compound & space group & observed & theory & modulus of rigidity [GPa] & Young's modulus [GPa] \\
\hline
VMgO3 & Pnma, #62 & - & r²SCAN+U & 115 & 290 \\
V6Th4SrO24 & C2, #5 & - & r²SCAN+U & 47 & 124 \\
Nb2CH & R-3m, #166 & - & r2SCAN & 118 & 304 \\
RaSiO3 & P6_3/mmc, #194 & - & r2SCAN & 47 & 122 \\
ReDy6O12 & R-3, #148 & - & r2SCAN & 42 & 115 \\
MoCrO3 & R3c, #161 & - & r²SCAN+U & 87 & 231 \\
TiV2Ni6 & Immm & - & r2SCAN & 71 & 191 \\
ScZr2TaO8 & P-1 & - & r2SCAN & 113 & 290 \\
CuRbTeSe3 & P2_12_12_1, #19 & - & r2SCAN & 10 & 25 \\
CuAgSiTe3 & Cc, #9 & - & r2SCAN & 21 & 54 \\
Al4Fe8MnTa3 & Pm-3m, #221 & - & r2SCAN & 161 & 390 \\
Bi2NbRb7Sb2 & Pmn2_1, #31 & - & r²SCAN+rVV10 & 5 & 14 \\
MnGeO4 & Cmmm, #65 & - & r2SCAN & 138 & 350 \\
SiC & P6_3, #173 & SiC (phase not stated): shear modulus = 174 GPa (ceramic, reaction bonded, density 3210 kg/m3); SiC (α, P63mc): Young's modulus = 400 GPa (ceramic, sintered) & r2SCAN & 169 & 402 \\
V2LiO4 spinel & - & - & r2SCAN & 68 & 178 \\
ZnYSi & P-6m2, #187 & - & r2SCAN & 72 & 171 \\
Au2CuO4 & P2_1/c, #14 & - & r²SCAN+U & 41 & 108 \\
Sn16O31 & Fmm2 & - & r2SCAN & 86 & 222 \\
La2SO10Se2 & C2/c, #15 & - & r2SCAN & 26 & 68 \\
Co2CaBa4N4 & P2_1/c, #14 & - & r2SCAN & 19 & 50 \\
In6ZnAs4Se4 & F-43m, #216 & - & r²SCAN+rVV10 & 24 & 63 \\
SiB2C4SOClF27 & P1 & - & r²SCAN+D4 & 2 & 6 \\
BiThSb & I4/mmm, #139 & - & PBEsol & 34 & 89 \\
Ti2AlIn3Se10 & Cm, #8 & - & r²SCAN+rVV10 & 22 & 56 \\
KFeOS & Cmcm & - & r2SCAN & 26 & 63 \\
Be3Te5 & P4_2/nnm, #134 & - & r²SCAN+rVV10 & 20.6 & 51.3 \\
WAlGdO6 & Pna2_1, #33 & - & r2SCAN & 108 & 272 \\
BiSnIn & R3m, #160 & - & r²SCAN+rVV10 & 21 & 55 \\
AlGa2LaN4 & P3_121, #152 & - & r2SCAN & 99 & 249 \\
Y3SiC & Pm-3m, #221 & - & r2SCAN & 69 & 165 \\
Na4MgFe3P4O16 & P-1, #2 & - & r²SCAN+U & 48 & 124 \\
Ga5ZnTa2 & P-4m2, #115 & - & r2SCAN & 100 & 244 \\